First-principles data

We ran r2SCAN on cesium vanadium oxide (CsV3O8) in P21/m, No. 11 and found that its ε_∞ (r2SCAN) is 4.13.
When As2Te2S in C2/m, No. 12 is calculated with r2SCAN, the ε_∞ (r2SCAN) is 20.12.
When bismuth magnesium vanadium oxide (BiMg2VO6) in Cmcm, No. 63 is calculated with r2SCAN, the ε_∞ (r2SCAN) is 3.73.
We ran r2SCAN on Zn2SeS in P-4m2, No. 115 and found that its ε_∞ (r2SCAN) is 5.91.
When platinum tin selenide (PtSnSe) in P213, No. 198 is calculated with r2SCAN, the ε_∞ (r2SCAN) is 21.71.
We ran r2SCAN on geikielite (MgTiO3) in R-3 and found that its ε_∞ (r2SCAN) is 4.39.
We ran r2SCAN on aluminum bismuth arsenide (Al2BiAs) in I-42d, No. 122 and found that its ε_∞ (r2SCAN) is 10.69.
We ran r2SCAN on magnesium niobium oxide (Mg3Nb6O11) in P-3m1, No. 164 and found that its ε_∞ (r2SCAN) is 6.80.
When InF3 in Cmcm is calculated with r2SCAN, the ε_∞ (r2SCAN) is 1.99.
We ran r2SCAN on sodium copper hafnium selenide (NaCuHf2Se5) in Cmcm, No. 63 and found that its ε_∞ (r2SCAN) is 8.45.
When Sr2LuNbO6 double perovskite is calculated with r2SCAN, the ε_∞ (r2SCAN) is 4.33.
When magnesium cadmium zinc selenide (MgCd2ZnSe4) in I-42m, No. 121 is calculated with r2SCAN, the ε_∞ (r2SCAN) is 5.77.
We ran r2SCAN on copper cadmium oxide (Cu2CdO4) in I41/a, No. 88 and found that its ε_∞ (r2SCAN) is 9.68.
We ran r2SCAN on inverse spinel Mg2SnO4 in Imma, No. 74 and found that its ε_∞ (r2SCAN) is 3.24.
We ran r2SCAN on Sr2Sb2O7 weberite and found that its ε_∞ (r2SCAN) is 3.71.
When Sr2Zn2As3 in C2/m is calculated with r2SCAN, the ε_∞ (r2SCAN) is 11.14.
When rubidium zinc phosphide (RbZn4P3) in P4/mmm, No. 123 is calculated with r2SCAN, the ε_∞ (r2SCAN) is 8.50.
When half-Heusler ZrIrAs is calculated with r2SCAN, the ε_∞ (r2SCAN) is 16.66.
When BiCuP2Se6 in R-3, No. 148 is calculated with r2SCAN, the ε_∞ (r2SCAN) is 9.28.
We ran r2SCAN on K2ZnGeO4 in Pca21, No. 29 and found that its ε_∞ (r2SCAN) is 2.91.
We ran r2SCAN on magnesium cadmium zinc telluride (MgCdZn2Te4) in I-42m, No. 121 and found that its ε_∞ (r2SCAN) is 6.91.
When Cd2TeO5 in C2/c is calculated with r2SCAN, the ε_∞ (r2SCAN) is 4.32.
We ran r2SCAN on silver scandium selenide (AgScSe2) in P-3m1, No. 164 and found that its ε_∞ (r2SCAN) is 10.42.
When CdC5N4H5Cl3 in P21/c is calculated with r2SCAN, the ε_∞ (r2SCAN) is 3.26.